formula	symmetry	case	method	remark	result
orthorhombic SbPO4	#63	-	PBEsol+D3	-	computed electronic band gap 3.21 eV
hexagonal SrTe	#194	at a pressure of 6 GPa	GGA-PBEsol	without LO-TO splitting	highest Γ-point phonon frequency 187 cm⁻¹
LaMoN3	Pmc21	-	HSE	-	E_f -0.90 eV atom⁻¹
monoclinic Sr2As2O2Se3	#12	-	AK13	doubtful	hole effective mass (harmonic mean over directions) 0.356 m0
rhombohedral SrAlGaB2O7	#146	-	r²SCAN	doubtful: the cell and its end members may not have kept one structure	mixing enthalpy with respect to R32 SrGa2B2O7 and R32 SrAl2B2O7 -1.533 meV atom⁻¹
monoclinic NaAl2S3I	#8	biaxially strained by -1.5% in the (001) plane	mBEEF	doubtful: the cell may not be fully relaxed	average volume per atom 26.2 A^3/atom
A15 Mo3Ir	-	at a pressure of 2.5 GPa	MACE-MPA-0 (machine-learned potential)	-	average volume per atom 15.1 A^3/atom
orthorhombic BaPb3SbSe2Br	#71	-	r2SCAN+rVV10	doubtful: it includes the strain energy of another functional's geometry	E_f -0.91 eV atom⁻¹
Mg2SiGeAs4	I-4	-	GGA-PBEsol	-	average volume per atom 24.0 A^3/atom
monoclinic ordered PbS0.25Se0.5Te0.25	#10	-	SevenNet-0 (machine-learned potential)	-	lowest optical phonon frequency at Γ (imaginary shown as negative) -44.88 cm⁻¹
tetragonal BaMo2O4	#141	same cell size and shape as CaMo2O4	GGA-PBEsol	-	lowest optical phonon frequency at Γ (imaginary shown as negative) -332.4 cm⁻¹
orthorhombic ordered Cd0.6Hg0.4S0.4Te0.6	#44	-	HLE17	-	average electron effective mass 0.09 m0
CsBaCl3	P4/mbm	-	PET-OMAD-S (machine-learned potential)	-	average volume per atom 38.7 A^3/atom
Mo2GaC MAX phase	-	-	HSE03	-	density of electronic states g(E) within roughly 0.2 eV on either side of the Fermi level 0.480 states/eV per atom
rhombohedral BaCaBiSbO6	#146	-	GGA-PBEsol	-	bulk modulus 123 GPa
monoclinic ordered Ga0.5Sc0.5YN2	#8	-	GGA-PBEsol	without LO-TO splitting	highest Γ-point phonon frequency 602 cm⁻¹